Compound, Symmetry, Case, experiment, Theory, Remark, Result
HfTi3O8, Immm, -, -, HSE06 hybrid DFT, -, average volume per atom 11 Å^3/atom
Ag3Al4, R-3m, "(0001) surface, 15.2 Å film", -, v2-sregTM, -, density of states N(E) averaged over approximately E_F ± 0.2 eV 0.381 states/eV per atom
Mg3La3AuIn2, P31m, -, -, DFT (PBEsol), -, density of states N(E) averaged over approximately E_F ± 0.4 eV 0.845 states/eV per atom
Fe2Co, I4/mmm, "(1 1 0)-oriented surface, 5.9 Å slab", -, r2SCAN meta-GGA, -, net magnetization 2.5 μB per atom
Na2PbGeCl6, R3, -, -, DFT (PBEsol), -, θ_D^el 153.4 K
MnCoPtGa, -, "thin (110)-oriented layer, ca. 8 Å thick", -, PBEsol+DMFT, -, largest local d moment surviving at long times in the paramagnet 3.900 μ_B; maximum equal-time d-shell moment 3.997 μ_B
Zr2Zn3Al2Sn, F222, -, -, r2SCAN meta-GGA, doubtful, "E_mix (ref. Zr2Zn3Al3 and Zr2Zn3Sn3, both Pmmm) -24.96 meV per atom"
Gd7O12, R-3, -, -, r2SCAN meta-GGA, -, calculated largest energy gap near the Fermi level 3.892 eV; calculated HOMO-LUMO gap 0.000 eV
Si6C5Ge, C222, "neutral C interstitial, 72-atom cell", -, TASK, -, calculated HOMO-LUMO gap 0.178 eV
Hf5W, Cmmm, -, -, DFT (PBEsol), -, average volume per atom 20 Å^3/atom
IrRhZn4Si2, -, "thin (11-20)-oriented layer, thickness ~8 Å, Pt replacing the outermost Ir atoms", -, DFT (PBEsol), -, mean distance to the closest neighbouring atom 2.421 Å; thickness excluding van der Waals radii 6.201 Å; distance from a substituent to the closest unsubstituted atom of the slab 2.289 Å
Sr2CaPd3Sb4, P-4m2, -, -, HSE06 hybrid DFT, -, density of states N(E) averaged over approximately E_F ± 0.4 eV 0.362 states/eV per atom
HfFePtAl, F-43m, "(1 1 0)-oriented surface, 4.4 Å slab", -, HSE06 hybrid DFT, doubtful: it includes the strain energy of another functional's geometry, surface energy per unit area 1.5 J/m2
SrZnBiF, P4/nmm, "Sn replacing Bi (SnBi), 1 of 8 replaced", -, SG4, -, calculated HOMO-LUMO gap 0.000 eV
4H-ZnS, P63mc, -, band gap = 3.85 eV (4H), DD-r2SCANH, -, calculated largest energy gap near the Fermi level 4.009 eV; calculated HOMO-LUMO gap 4.009 eV
Li3ClI2, Imm2, "neutral Cl vacancy, 30-atom cell", -, r2SCAN+rVV10, -, total magnetization of the cell 1 μ_B; largest single-site spin moment (m_max) 0.069 μ_B